Computed values

CuAsO2 [Pbcm, No. 57] | r2SCAN+rVV10 | net spin moment 0.00 μB/atom
Sn6Ge16IrSbO48 [P1] | r2SCANh | formation energy -1.70 eV atom⁻¹
yttrium selenide fluoride [Cmcm, No. 63] | hybrid DFT (HSE06) | net spin moment 0.00 μB/atom
ordered SnTe0.25Se0.75 [Cmc21, No. 36] | G₀W₀@r2SCAN (with r2SCAN's spin-orbit coupling added) | computed lowest direct energy gap at the G0W0 level including spin–orbit interaction 1.24 eV | computed difference between the direct and fundamental band gaps (G0W0+SOC) 0.21 eV
Sc3Ni [Pnma] | DFT (r2SCAN) | bulk elastic modulus 69 GPa
barium monouranate [Pbcm, No. 57], (120)-oriented surface | DFT (r2SCAN) | E_surf 0.85 J/m²
PaCr15LaSr15O64 [P-4, No. 81] | DFT (r2SCAN) | formation energy -2.60 eV atom⁻¹
SnHg7As4I6 [P213, No. 198] | r2SCAN+rVV10 | shear modulus 12 GPa | Young's modulus 33 GPa